Within HSE06 ΔSCF on r2SCAN+rVV10 geometries, a Br atom (bonded to Hf, and to Ti of the surface; one of 4 alike) of intact adsorbed HfBr4 on hydroxylated anatase TiO2(001) at a terminal OH coverage of 4.7 nm⁻² (at a coverage of 0.78/nm²) (remark: its lab check passed, but had no case like this; the real surface's full reconstruction is left out) is found to have a Br 3d5/2 binding energy (referenced to the vacuum level of the adsorbate-free surface, calibrated to one measured line) of 74.21 eV.
A Br atom (in Br3Ti; bonded to Ti, and to Si of the surface) of reacted TiBr4 (split into Br3Ti (on Ni and Si) and Br (on Si)) on bare NiSi(010), in the setting Pnma, whose b is the shortest axis (coverage 0.89 per nm²) was studied in r2SCAN ΔSCF on r2SCAN+rVV10 geometries (remark: its lab check passed, but had no case like this; the thin slab distorts; the surface is metastable, as it has a lower form; other products may be lower), where its E_B(Br 3d5/2) (E_F = 0, calibrated to one experimental line) equals 69.18 eV.
A Br atom (no bond to the surface; accepting 3 H bonds from N) of reacted HBr (split into Br (with no bond to the surface) and H (on N)) on β-Si3N4(0001) with 6.0 Si-H and 6.0 NH per nm² (at a coverage of 0.67/nm²) was studied in PBEsol ΔSCF on r2SCAN+rVV10 geometries (remark: its lab check passed, but had no case like this; other products may be lower), where its Br 3d5/2 binding energy (referenced to the vacuum level of the adsorbate-free surface, calibrated to one measured line) equals 71.64 eV.